Crystal  Space group  Case  Functional  Remark  Result
MgPb3Sn2Se6  P3m1  +3.6% shear strain between [11-20] and [1-100]  r2SCAN meta-GGA  doubtful: the cell's symmetry or starting geometry may have kept it from a lower structure  longest Mg–X distance (X = first-shell neighbor) 2.938 angstrom
MgPb2I6  C2/m  uniaxial strain ε = +1.5% along [010]  r2SCAN+D3(BJ)  -  longest Mg–X distance (X = first-shell neighbor) 3.015 angstrom; average strain perpendicular to the loading direction -0.431 %
Mg3Hf4Zr2  P-1  -  r2SCAN meta-GGA  -  longest Mg–X distance (X = first-shell neighbor) 3.238 angstrom
CaMg2CdO4  Cmmm  biaxial ε∥ = -1.5%, (001) plane  r2SCAN meta-GGA  -  longest Mg–X distance (X = first-shell neighbor) 2.263 angstrom; relative change in the (001) interplanar spacing 1.019 %
ordered MgSe0.75Te0.25  Cm  uniaxial strain ε = -1% along [010]  r2SCAN meta-GGA  -  longest Mg–X distance (X = first-shell neighbor) 2.759 angstrom; average strain perpendicular to the loading direction 0.337 %
CaMg3Se4  Cm  pressure: 1 GPa  r2SCAN meta-GGA  -  longest Mg–X distance (X = first-shell neighbor) 2.798 angstrom; ΔV/V -9.086 %
ordered Mg0.75Zn0.25O  C2/m  pressure: 1.5 GPa  r2SCAN meta-GGA  -  longest Mg–X distance (X = first-shell neighbor) 2.102 angstrom; ΔV/V -0.833 %
Mg2GeO4 (magnesium orthogermanate)  Imma  uniaxial strain ε = +1% along [001]  HSE06 hybrid DFT  -  longest Mg–X distance (X = first-shell neighbor) 2.143 angstrom; average strain perpendicular to the loading direction -0.252 %
MgZnO2  Pmn21  +1.6% biaxial strain in the (001) plane  r2SCAN meta-GGA  -  longest Mg–X distance (X = first-shell neighbor) 1.992 angstrom; relative change in the (001) interplanar spacing -2.555 %
Ba2Mg2SeS3  Pmm2  uniaxial strain ε = -1% along [001]  r2SCAN meta-GGA  -  longest Mg–X distance (X = first-shell neighbor) 2.575 angstrom; average strain perpendicular to the loading direction 0.248 %
MgB2SeS3  Cm  biaxial ε∥ = +0.75%, (100) plane  HSE06 hybrid DFT  -  longest Mg–X distance (X = first-shell neighbor) 2.680 angstrom; relative change in the (100) interplanar spacing -0.291 %
Mg2ZnCdPt2O8  Imm2  +1% uniaxial strain along [010]  r2SCAN meta-GGA  -  longest Mg–X distance (X = first-shell neighbor) 2.135 angstrom; average strain perpendicular to the loading direction -0.362 %
MgPb2SnS4  P2/m  -1.2% uniaxial strain along [100]  r2SCAN meta-GGA  -  longest Mg–X distance (X = first-shell neighbor) 2.742 angstrom; average strain perpendicular to the loading direction 0.355 %
Ba2MgCd3Ge4  C222  +0.5% biaxial strain in the (001) plane  r2SCAN meta-GGA  -  longest Mg–X distance (X = first-shell neighbor) 2.771 angstrom; relative change in the (001) interplanar spacing -0.404 %
MgGeP2O8  C2/m  uniaxial strain ε = -2% along [001]  r2SCAN meta-GGA  -  longest Mg–X distance (X = first-shell neighbor) 2.180 angstrom; average strain perpendicular to the loading direction 0.221 %